Calculated properties

the aqueous conversion of [Cr(C2H4O7P2)(H2O)4]⁻ (octahedral, quartet, ligand bound by 2 phosphoryl O, protonated at alcohol O) to [Cr(C2H5O7P2)(OH)(H2O)3]⁻ (octahedral, quartet, ligand bound by 2 phosphoryl O, protonated at alcohol O and phosphoryl O), balanced by liquid water; ligand, in any protonation state: 1-hydroxyethane-1,1-diphosphonate / PBE0-D3(BJ)/SMD//B3LYP-D4 with no outer waters (remark: not checked against measurements) / standard Gibbs free energy change at 25 °C: -6.1 kJ mol⁻¹